Simulation summary

Within DFT (r2SCAN), Cr3Al in Pm-3n is found to have a shear modulus of elasticity of 69.9 GPa, a Young's modulus of 166 GPa, a transverse contraction ratio of 0.19, a ρ of 5.23 g cm⁻³, a bulk modulus −V(∂P/∂V) of 88.4 GPa and a universal anisotropic index of 0.00. Within DFT (r2SCAN), Cu4InSb in F-43m is found to have a shear modulus of elasticity of 25.3 GPa, a Young's modulus of 70.4 GPa, a transverse contraction ratio of 0.39, a ρ of 8.85 g cm⁻³, a bulk modulus −V(∂P/∂V) of 109 GPa and a universal anisotropic index of 2.4. C11H21O2P in P-1 was studied in r2SCAN+rVV10, where its shear modulus of elasticity equals 5.2 GPa, its Young's modulus equals 13.4 GPa, its transverse contraction ratio equals 0.29, its ρ equals 1.24 g cm⁻³, its bulk modulus −V(∂P/∂V) equals 10.0 GPa and its universal anisotropic index equals 1.3. TiIrAuZn in P4mm was studied in DFT (r2SCAN), where its shear modulus of elasticity equals 67.4 GPa, its Young's modulus equals 179 GPa, its transverse contraction ratio equals 0.33, its ρ equals 13.6 g cm⁻³, its bulk modulus −V(∂P/∂V) equals 171 GPa and its universal anisotropic index equals 0.27. BaRh2GaGe in I4mm was studied in DFT (r2SCAN), where its shear modulus of elasticity equals 42.3 GPa, its Young's modulus equals 104 GPa, its transverse contraction ratio equals 0.23, its ρ equals 7.63 g cm⁻³, its bulk modulus −V(∂P/∂V) equals 58.3 GPa and its universal anisotropic index equals 0.92. Ti6Bi2N in P-3m1 was studied in DFT (r2SCAN), where its shear modulus of elasticity equals 38.7 GPa, its Young's modulus equals 104 GPa, its transverse contraction ratio equals 0.35, its ρ equals 7.91 g cm⁻³, its bulk modulus −V(∂P/∂V) equals 113 GPa and its universal anisotropic index equals 0.62. FePd6Cu in P4/mmm was studied in DFT (r2SCAN), where its shear modulus of elasticity equals 58.1 GPa, its Young's modulus equals 157 GPa, its transverse contraction ratio equals 0.35, its ρ equals 11 g cm⁻³, its bulk modulus −V(∂P/∂V) equals 181 GPa and its universal anisotropic index equals 1.4. Within DFT (r2SCAN), Ca2Ag6In in P-3m1 is found to have a shear modulus of elasticity of 8.1 GPa, a Young's modulus of 23.2 GPa, a transverse contraction ratio of 0.44, a ρ of 7.17 g cm⁻³, a bulk modulus −V(∂P/∂V) of 65.7 GPa and a universal anisotropic index of 5.7. Within r2SCAN+rVV10, C14H21NO4 in P-1 is found to have a shear modulus of elasticity of 5.0 GPa, a Young's modulus of 13.2 GPa, a transverse contraction ratio of 0.31, a ρ of 1.33 g cm⁻³, a bulk modulus −V(∂P/∂V) of 11.4 GPa and a universal anisotropic index of 1.9. TiVRu2 in Fm-3m was studied in DFT (r2SCAN), where its shear modulus of elasticity equals 106 GPa, its Young's modulus equals 276 GPa, its transverse contraction ratio equals 0.31, its ρ equals 9.00 g cm⁻³, its bulk modulus −V(∂P/∂V) equals 240 GPa and its universal anisotropic index equals 0.06. Within r2SCAN+rVV10, C12H12N2O3S in P-1 is found to have a shear modulus of elasticity of 6.6 GPa, a Young's modulus of 17.1 GPa, a transverse contraction ratio of 0.29, a ρ of 1.54 g cm⁻³, a bulk modulus −V(∂P/∂V) of 13.3 GPa and a universal anisotropic index of 1.0. Within DFT (r2SCAN), La2CoInSn in P4/mmm is found to have a shear modulus of elasticity of 32.4 GPa, a Young's modulus of 82.6 GPa, a transverse contraction ratio of 0.28, a ρ of 7.02 g cm⁻³, a bulk modulus −V(∂P/∂V) of 59.8 GPa and a universal anisotropic index of 0.70. Ti8C3ON4 in R-3m was studied in DFT (r2SCAN), where its shear modulus of elasticity equals 196 GPa, its Young's modulus equals 476 GPa, its transverse contraction ratio equals 0.21, its ρ equals 5.23 g cm⁻³, its bulk modulus −V(∂P/∂V) equals 275 GPa and its universal anisotropic index equals 0.02. silver sulfite in P21/c was studied in DFT (r2SCAN), where its shear modulus of elasticity equals 12.9 GPa, its Young's modulus equals 35.9 GPa, its transverse contraction ratio equals 0.39, its ρ equals 5.59 g cm⁻³, its bulk modulus −V(∂P/∂V) equals 52.4 GPa and its universal anisotropic index equals 0.76. When Ag2SO3 (P21/c) is measured, the density is 5.4 g/cm³. Within DFT (r2SCAN), SrLu2S4 in Pnma is found to have a shear modulus of elasticity of 39.4 GPa, a Young's modulus of 99.4 GPa, a transverse contraction ratio of 0.26, a ρ of 5.72 g cm⁻³, a bulk modulus −V(∂P/∂V) of 69.3 GPa and a universal anisotropic index of 0.14. In the lab, SrLu2S4 (Pnma) shows a density of 5.84 g/cm³ (CaFe2O4 type, X-ray density). Ca2Rh2Al in C2/c was studied in DFT (r2SCAN), where its shear modulus of elasticity equals 32.9 GPa, its Young's modulus equals 86.6 GPa, its transverse contraction ratio equals 0.32, its ρ equals 5.01 g cm⁻³, its bulk modulus −V(∂P/∂V) equals 77.0 GPa and its universal anisotropic index equals 0.31.